Simulation summary

| Compound | Symmetry | Case | measured | Method | Remark | Result |
|---|---|---|---|---|---|---|
| MoSTe | R3m | - | - | GW (G0W0 from PBE) | - | computed band gap 0.6 eV |
| orthorhombic Y2V2AlSb | #38 | - | - | SevenNet-l3i5 (machine-learned potential) | not the ground state | formation energy from the elements -0.3 eV atom⁻¹ |
| orthorhombic Cr3Nb2WN6 | #65 | - | - | PBEsol | - | net magnetic moment μ 0.5 μB per atom |
| β-HfMo2O8 | #15 | +2% (001) biaxial strain | - | PBE | - | computed smallest valence-to-conduction band gap at the same k-point 2.921 eV |
| Lu2Eu2Ni2C5 | Pmm2 | - | - | PBE+U | - | maximum site-projected spin moment 6.660 μB |
| cubic C | #227 | - | smallest direct gap = 7.4 eV (diamond, 298 K) | HSE06 | - | computed smallest valence-to-conduction band gap at the same k-point 7.022 eV |
| orthorhombic SnSi2Ge3 | #44 | +2.4% (001) biaxial strain | - | PBEsol | - | volume per atom 24 Å^3/atom |
| rhombohedral Mg2SnGeO6 | #146 | at 8 GPa | - | r2SCAN+D3(BJ) | - | computed band gap 4.2 eV |